Computed values

gas-phase dissociative electron attachment e⁻ + BiPh → Bi + Ph⁻
functional: B2GP-PLYP-D3(BJ)//ωB97X-D3(BJ)
remark: not checked against measurements
thermochemical onset at 0 K: 1.29 eV

dissociative electron capture by gaseous SeF₄ to give SeF₃⁻ and atomic fluorine
functional: PBE0-D3(BJ)//ωB97X-D3(BJ)
remark: not checked against measurements
thermochemical onset at 0 K: 0.69 eV

gas-phase dissociative electron attachment e⁻ + BMeCl2 → BMeCl⁻ + Cl
functional: ωB97M-V//ωB97X-D3(BJ)
remark: not checked against measurements
thermochemical onset at 0 K: 4.61 eV

O₂CH-loss channel giving rearranged [Al(O₂CH)₂]⁻ in gas-phase DEA to Al(O₂CH)₃
functional: ωB97M-V//ωB97X-D3(BJ)
remark: not checked against measurements
thermochemical onset at 0 K: 4.49 eV

reaction GaCl₃(AsH₃)(g) + e⁻ → GaCl₃(g) + AsH₃⁺(g) + 2e⁻
functional: r2SCAN-D4//ωB97X-D3(BJ)
remark: not checked against measurements
thermochemical onset at 0 K: 10.28 eV

reaction CrF₃(g) + e⁻ → CrF₂⁺(g) + F⁻(g) + e⁻
functional: r2SCAN-D4//ωB97X-D3(BJ)
remark: not checked against measurements
thermochemical onset at 0 K: 11.21 eV

gas-phase electron-impact dissociative ionization LuF₂ + e⁻ → F⁺ + LuF + 2e⁻
functional: r2SCAN-D4//ωB97X-D3(BJ)
remark: not checked against measurements
thermochemical onset at 0 K: 23.71 eV

gas-phase dissociative ionization e⁻ + MoCl3(NEtMe) → MoCl3⁺ + NEtMe + 2 e⁻
functional: ωB97M-V//ωB97X-D3(BJ)
remark: not checked against measurements
thermochemical onset at 0 K: 11.91 eV